r²SCAN+rVV10 with HSE06 band edges predicts that Fm-3m CaO(100) on P63/m Ca5P3O12F(11-20) has a valence band offset (CaO relative to Ca5P3O12F) of 2.15 eV and a conduction band offset (CaO relative to Ca5P3O12F) of -0.0837 eV.

r²SCAN+rVV10 predicts that Ta2N(10-10) grown on t-ZrO2(100), lattice match 2 has a d_min (film–substrate) of 1.95 angstrom and an interface dipole of 1.38 eV.

r²SCAN+rVV10 with HSE06 band edges predicts that HfTe3(001) on HgF2(100) (remark: this method failed a lab check: a barrier's change between two metals on one substrate) has an electron barrier height of 0.154 eV and a hole barrier height of 2.33 eV.

r²SCAN+rVV10 with HSE06 band edges gives the KMgF3(110)/Sr3GeO(100) heterointerface a valence band offset (KMgF3 relative to Sr3GeO) of -8.66 eV and a conduction band offset (KMgF3 relative to Sr3GeO) of 0.476 eV.

r²SCAN+rVV10 predicts that IrO2(100) grown on CsPbCl3(110) has a d_min (film–substrate) of 2.24 angstrom and an interface dipole of 1.23 eV.

r²SCAN+rVV10 predicts that Co2FeAl(111) grown on MgI2(0001) (remark: this method failed a lab check: work of separation) has a separation work of 0.479 J m⁻².

r²SCAN+rVV10 with HSE06 band edges predicts that the GaP(110)/Y6WO12(01-12) heterointerface has a valence band offset (GaP relative to Y6WO12) of 1.84 eV and a conduction band offset (GaP relative to Y6WO12) of -0.368 eV.

r²SCAN+rVV10 gives KH(100) grown on BaSnO3(100) a separation work of 2.21 J m⁻², a d_min (film–substrate) of 1.90 angstrom and an interface dipole of -2.67 eV.

r²SCAN predicts that V3WB2 (Amm2) has an E_f of -0.6 eV/atom.

r²SCAN predicts that Pb on top of Si(110) has an interface energy of 0.835 J m⁻².

r²SCAN+rVV10 gives BaS(100) grown on MgO(100), lattice match 2 a separation work of 0.455 J m⁻², a d_min (film–substrate) of 2.90 angstrom and an interface dipole of -0.0879 eV.

r²SCAN+rVV10 with HSE06 band edges predicts that the NaCl(100)/RbErS2(10-11) heterointerface (remark: 4f levels left out) has a valence band offset (NaCl relative to RbErS2) of -2.26 eV and a conduction band offset (NaCl relative to RbErS2) of 1.26 eV.